DFT results

Q: What does r2SCAN give for Sc<sub>2</sub>ZrGaC (P4/mmm, tetragonal)?
A: The ρλ product along the least favorable axis is 24.6 ×10⁻¹⁶ Ω m².

Task: estimate the r2SCAN result for ScTaNi2Pt4 (#25).
Answer: ρλ product along the least favorable axis 26.4 ×10⁻¹⁶ Ω m²

Task: estimate the r2SCAN result for Y<sub>6</sub>Mg<sub>5</sub>Sn (Cmmm, orthorhombic).
Answer: ρλ product along the least favorable axis 26.8 ×10⁻¹⁶ Ω m²

Q: What does r2SCAN give for PdPt<sub>3</sub>Sb<sub>8</sub> (R-3, rhombohedral)?
A: The ρλ product along the least favorable axis is 87.5 ×10⁻¹⁶ Ω m².

Task: estimate the r2SCAN result for Sc<sub>3</sub>Ag<sub>3</sub>Ge<sub>2</sub>Si (P-62m, hexagonal).
Answer: ρλ product along the least favorable axis 162 ×10⁻¹⁶ Ω m²

Q: What does r2SCAN give for Fe5Rh6Cu (Cmmm)?
A: The ρλ product along the least favorable axis is 26.1 ×10⁻¹⁶ Ω m² and the transport spin polarisation is 95 %.

Task: estimate the r2SCAN result for CaIrGa2Al2 (Pmma).
Answer: ρλ product along the least favorable axis 31.9 ×10⁻¹⁶ Ω m²

Task: estimate the r2SCAN result for PtAuSn<sub>2</sub> (Pmmn, orthorhombic).
Answer: ρλ product along the least favorable axis 22.7 ×10⁻¹⁶ Ω m²

Q: What does r2SCAN give for Sc<sub>2</sub>Pt<sub>2</sub>Sn (P4/mbm, tetragonal)?
A: The ρλ product along the least favorable axis is 19.0 ×10⁻¹⁶ Ω m².

Q: What does r2SCAN give for Y<sub>4</sub>TiIr<sub>5</sub> (P4/mmm, tetragonal)?
A: The ρλ product along the least favorable axis is 23.1 ×10⁻¹⁶ Ω m².

Q: What does r2SCAN give for LiU2PuS4 (P2/m)?
A: The ρλ product along the least favorable axis is 335 ×10⁻¹⁶ Ω m².

Task: estimate the r2SCAN result for Ti<sub>2</sub>NbCu<sub>2</sub>Zn<sub>2</sub> (C2/m, monoclinic).
Answer: ρλ product along the least favorable axis 37.4 ×10⁻¹⁶ Ω m²